{"formula": "amorphous oxide with a metal composition of In:Ga:Zn = 2:2:1", "case": "Ga atom (neighbours O at 1.83, 1.93, 1.93, 2.00 and 2.09 Å; nearest metal In at 3.06 Å; 4.19 Å from the defect) at interstitial H (charge 0; as H on metal; nearest metals Zn at 1.7 Å, Ga at 1.9 Å, In at 2.9 Å, Ga at 3.1 Å and In at 3.1 Å)", "xc": "r²SCAN", "remark": "a learned potential made the glass; the structure isn't a minimum in HSE06; this form is never the stable one in HSE06", "Ns↑ − Ns↓ in the atom's PAW sphere [electrons]": -0.002, "p-orbital spin population in the atom's PAW sphere [electrons]": -0.001, "net spin of d character in the atom's projector augmented-wave sphere [electrons]": 0.001}
{"formula": "am-InGaZnO4", "case": "Zn atom (neighbours O at 1.88, 1.92, 1.96 and 2.02 Å; H at 1.98 Å; nearest metal Zn at 3.04 Å; 1.98 Å from the defect) at interstitial H (charge 0; as H on metal; nearest metals Zn at 2.0 Å, Ga at 2.3 Å, Ga at 2.5 Å, Zn at 2.6 Å and Zn at 2.7 Å)", "xc": "r²SCAN", "remark": "a learned potential made the glass; the structure isn't a minimum in HSE06; this form is never the stable one in HSE06", "Ns↑ − Ns↓ in the atom's PAW sphere [electrons]": -0.011, "p-orbital spin population in the atom's PAW sphere [electrons]": -0.006, "net spin of d character in the atom's projector augmented-wave sphere [electrons]": 0.053}
{"formula": "amorphous In-Ga-O with In:Ga = 1:1", "case": "O atom (neighbours Ga at 1.87 Å (which has 4 O), In at 2.14 Å (5 O), In at 2.14 Å (4 O); 2.34 Å from the defect) at an O vacancy (charge +1; the missing O was bonded to 2 In and 1 Ga; nearest metals Ga at 1.7 Å, In at 1.9 Å, In at 2.7 Å, Ga at 3.1 Å and Ga at 3.3 Å)", "xc": "HSE06 on r²SCAN geometries", "remark": "a learned potential made the glass; this form is never the stable one in HSE06", "Ns↑ − Ns↓ in the atom's PAW sphere [electrons]": 0.006, "p-orbital spin population in the atom's PAW sphere [electrons]": 0.065}
{"formula": "am-Ga2O3", "case": "Ga atom (neighbours O at 1.83, 1.84, 1.86 and 1.86 Å; nearest metal Ga at 2.93 Å; 4.06 Å from the defect) at an O vacancy (charge +1; the missing O was bonded to 3 Ga; nearest metals Ga at 1.9 Å, Ga at 2.4 Å, Ga at 3.0 Å, Ga at 3.2 Å and Ga at 3.7 Å)", "xc": "r²SCAN", "remark": "a learned potential made the glass; this form is never the stable one in HSE06", "Ns↑ − Ns↓ in the atom's PAW sphere [electrons]": 0.002, "p-orbital spin population in the atom's PAW sphere [electrons]": 0.002, "net spin of d character in the atom's projector augmented-wave sphere [electrons]": 0.001}
{"formula": "amorphous Ga-Zn-O with Ga:Zn = 1:2", "case": "Ga atom (neighbours O at 1.81, 1.84, 1.89 and 1.95 Å; nearest metal Zn at 2.79 Å; 4.02 Å from the defect) at an O vacancy holding one H (charge 0; as H on metal; the missing O was bonded to 1 Ga and 2 Zn; nearest metals Ga at 1.8 Å, Zn at 1.9 Å, Zn at 2.1 Å, Zn at 3.0 Å and Ga at 3.4 Å)", "xc": "r²SCAN", "remark": "a learned potential made the glass; this form is never the stable one in HSE06", "Ns↑ − Ns↓ in the atom's PAW sphere [electrons]": -0.001, "p-orbital spin population in the atom's PAW sphere [electrons]": -0.002, "net spin of d character in the atom's projector augmented-wave sphere [electrons]": 0.001}
{"formula": "amorphous oxide with a metal composition of In:Ga:Zn = 3:2:1", "case": "In atom (neighbours O at 2.08, 2.15, 2.15, 2.27 and 2.55 Å; nearest metal Zn at 3.13 Å; 2.15 Å from the defect) with the most spin in its sphere at an O vacancy (charge +1; the missing O was bonded to 2 In and 2 Ga; nearest metals In at 2.1 Å, Ga at 2.3 Å, In at 2.3 Å, Ga at 2.4 Å and In at 3.0 Å)", "xc": "LAK on r²SCAN geometries", "remark": "a learned potential made the glass; it may ionize in a larger cell; this form is never the stable one in HSE06", "Ns↑ − Ns↓ in the atom's PAW sphere [electrons]": 0.124, "p-orbital spin population in the atom's PAW sphere [electrons]": 0.063, "net spin of d character in the atom's projector augmented-wave sphere [electrons]": 0.001}
{"formula": "amorphous oxide with a metal composition of In:Ga:Zn = 5:1:6", "case": "Ga atom (neighbours O at 1.81, 1.83 and 1.87 Å; nearest metal In at 3.02 Å; 1.81 Å from the defect) with the most spin in its sphere at an O vacancy (charge +1; the missing O was bonded to 2 In, 1 Ga and 1 Zn; nearest metals Ga at 1.8 Å, In at 2.0 Å, Zn at 2.4 Å, In at 2.7 Å and In at 3.6 Å)", "xc": "LAK on r²SCAN geometries", "remark": "a learned potential made the glass; this form is never the stable one in HSE06", "Ns↑ − Ns↓ in the atom's PAW sphere [electrons]": 0.063, "p-orbital spin population in the atom's PAW sphere [electrons]": 0.096, "net spin of d character in the atom's projector augmented-wave sphere [electrons]": 0.011}
{"formula": "amorphous In-Zn oxide (In:Zn = 1:1)", "case": "In atom (neighbours O at 2.09, 2.14, 2.14, 2.14 and 2.25 Å; nearest metal In at 2.92 Å; 4.5 Å from the defect) at an O vacancy (charge +1; the missing O was bonded to 3 In; nearest metals In at 1.9 Å, In at 2.1 Å, In at 2.7 Å, Zn at 3.0 Å and Zn at 3.3 Å)", "xc": "r²SCAN", "remark": "a learned potential made the glass; this form is never the stable one in HSE06", "Ns↑ − Ns↓ in the atom's PAW sphere [electrons]": -0.001, "p-orbital spin population in the atom's PAW sphere [electrons]": 0.000, "net spin of d character in the atom's projector augmented-wave sphere [electrons]": 0.000}
{"formula": "amorphous oxide with a metal composition of In:Ga:Zn = 1:1:2", "case": "H atom (neighbours Zn at 1.64 Å (which has 3 O), Zn at 1.84 Å (4 O); nearest O at 2.31 and 2.56 Å) at an O vacancy holding one H (charge 0; as H on metal; the missing O was bonded to 1 In, 1 Ga and 2 Zn; nearest metals In at 2.0 Å, In at 2.0 Å, Zn at 2.1 Å, Ga at 2.6 Å and Zn at 3.3 Å)", "xc": "HSE06 on r²SCAN geometries", "remark": "a learned potential made the glass; it may ionize in a larger cell; this form is never the stable one in HSE06", "Ns↑ − Ns↓ in the atom's PAW sphere [electrons]": 0.003}
{"formula": "amorphous Ga-Zn-O with Ga:Zn = 1:5", "case": "Zn atom (neighbours O at 1.93, 1.98, 1.98 and 1.99 Å; nearest metal Zn at 2.89 Å; 4.16 Å from the defect) at interstitial H (charge 0; as H on metal; nearest metals Zn at 1.7 Å, Zn at 1.8 Å, Zn at 3.1 Å, Zn at 3.3 Å and Ga at 3.3 Å)", "xc": "LAK on r²SCAN geometries", "remark": "a learned potential made the glass; the structure isn't a minimum in HSE06; this form is never the stable one in HSE06", "Ns↑ − Ns↓ in the atom's PAW sphere [electrons]": -0.004, "p-orbital spin population in the atom's PAW sphere [electrons]": 0.001, "net spin of d character in the atom's projector augmented-wave sphere [electrons]": 0.019}
{"formula": "amorphous oxide with a metal composition of In:Ga:Zn = 1:3:6", "case": "Ga atom (neighbours O at 1.79, 1.81, 1.86 and 1.92 Å; nearest metal Zn at 2.86 Å; 4.04 Å from the defect) at an O vacancy (charge +1; the missing O was bonded to 1 Ga and 3 Zn; nearest metals Ga at 1.8 Å, Zn at 1.9 Å, Zn at 2.1 Å, Zn at 2.6 Å and Zn at 3.3 Å)", "xc": "LAK on r²SCAN geometries", "remark": "a learned potential made the glass; this form is never the stable one in HSE06", "Ns↑ − Ns↓ in the atom's PAW sphere [electrons]": 0.001, "p-orbital spin population in the atom's PAW sphere [electrons]": 0.001, "net spin of d character in the atom's projector augmented-wave sphere [electrons]": 0.001}
{"formula": "amorphous oxide with a metal composition of In:Ga:Zn = 1:2:1", "case": "H atom (neighbours Ga at 1.64 Å (which has 3 O), Ga at 1.83 Å (4 O); nearest O at 2.60 and 2.64 Å) at an O vacancy holding one H (charge 0; as H on metal; the missing O was bonded to 1 In and 2 Ga; nearest metals Ga at 1.9 Å, Ga at 1.9 Å, Zn at 3.0 Å, Ga at 3.1 Å and Ga at 3.2 Å)", "xc": "r²SCAN", "remark": "a learned potential made the glass; this form is never the stable one in HSE06", "Ns↑ − Ns↓ in the atom's PAW sphere [electrons]": 0.002}